Computed values

Q: What does HSE06 on r2SCAN geometries give for a Zn atom (bonded to 4 O; 2.86 Å from the defect) at an O vacancy holding one H (charge +1; as H on metal; the missing O was bonded to 3 In; nearest metals In at 2.1 Å, In at 2.1 Å, In at 2.2 Å, Zn at 2.9 Å and Ga at 3.4 Å) in amorphous InGaZnO4 (cooled at 3 K/ps) (remark: such values missed their lab check; a learned potential made the glass)?
A: The electric quadrupole interaction constant C_Q(⁶⁷Zn) is 21.6 MHz.

Task: estimate the transition-state theory on rev-vdW-DF2//r2SCAN+rVV10 result for the reaction Mo(CO)6 → Mo(CO)5* + CO on dried amorphous SiO2, with strained, exposed Si and 1.4 free OH per nm² (1.45 nm² cell, gas at 10 Pa) (remark: this method missed its lab check on sticking probabilities; one patch of a glass that a learned potential made; the slab has a lower form).
Answer: E_a(from adsorbed state, 250 °C) in the Arrhenius rate law 1.29 eV, log10[k(250 °C)/s⁻¹] for the adsorbed precursor state reacting 1.0, log10(k_−1/s⁻¹) for the reverse step at 250 °C 8.3 and base-10 logarithm of the reactive sticking coefficient, 250 °C -12.3

Task: estimate the r2SCAN result for the Sn(Si)–N(Si) complex in c-silicon (charge -1, Cs but nearly C3v symmetry, local vibrational mode: the highest of 2).
Answer: isotopic shift in harmonic frequency on replacing the defect's ¹⁴N with ¹⁵N -17.6 cm-1

Task: estimate the r2SCAN result for a Ga atom (neighbours O at 1.82, 1.87, 2.06 and 2.34 Å; H at 1.55 Å; nearest metal Ga at 2.87 Å; 1.55 Å from the defect) at an O vacancy holding two H (charge 0; as two H on metals; the missing O was bonded to 1 In and 2 Ga; nearest metals Ga at 1.9 Å, Ga at 2.0 Å, In at 2.3 Å, In at 3.2 Å and Ga at 3.2 Å) in amorphous In-Ga mixed oxide with a molar In-to-Ga ratio of 3:1 (remark: such values missed their lab check; a learned potential made the glass; the sign means little, as η is near 1).
Answer: gallium-71 quadrupolar coupling C_Q -34.0 MHz and EFG asymmetry parameter η 0.92

Q: What does optB88-vdW//r2SCAN+rVV10 give for the reaction TiCl4 → TiCl3* + Cl* at a full inhibitor layer of bis(dimethylamino)dimethylsilane (bound by SiMe2(NMe2)2 → SiC6H17N2* + ½ H2; 1.9 per nm²), less one molecule per cell, on bare Ru(0001) (1.57 nm² cell) (remark: not checked against measurements)?
A: The TS energy relative to separated reactants is -2.90 eV, the activation energy E_a referenced to the adsorbed state is 0.15 eV, the ΔE_TS, inhibited minus uninhibited surface, each at its best site is -0.22 eV and the reaction energy to the adsorbed products, relative to the separated reactants is -3.12 eV.

Q: What does r2SCAN give for As(O) in monoclinic hafnium oxide (threefold O site, charge -1, As relaxed off the site)?
A: The 2nd shortest As–O distance, counting neighbors of As and of its unrelaxed position is 2.98 Å and the As–O bond-stretching force constant k (2nd closest O among the neighbours of As and of its original site) is 2.5 eV/Å².

Q: What does PBEsol give for Mo self-diffusion along the Σ11 (113)[1-10] symmetric tilt grain boundary in bcc Mo (remark: the same calculation in r2SCAN missed its lab check)?
A: The molybdenum vacancy formation energy is 1.33 eV and the molybdenum self-interstitial formation energy is 1.18 eV.

Task: estimate the r2SCAN+rVV10 on rescaled r2SCAN geometries result for He at a vacancy trap on the Si sublattice of NiSi (nickel monosilicide) [Pnma, orthorhombic] (He next to 6 Ni and 4 Si) (remark: not checked against measurements).
Answer: binding energy E_b between the vacancy and the He interstitial (zero-point vibrations omitted, positive if binding is favourable) 2.52 eV and vacancy trap binding energy for the helium interstitial (attraction positive, r2SCAN ZPVE included) 2.58 eV